compound, case, functional, remark, change in adsorption energy relative to the clean surface (positive = weaker binding) [eV]
Al(CH3)3 adsorbed on Ru(10-15) precovered with 2.4 Me-amd per nm², "1.69 nm² cell, Me-amd: N,N'-dimethylacetamidinate", RPBE//rev-vdW-DF2, the same calculation in rev-vdW-DF2 missed its lab check on clean surfaces; an adsorbed state may be short-lived; it may split as it lands; the clean surface was searched harder than the layer; the clean surface's cell may differ in width, 1.79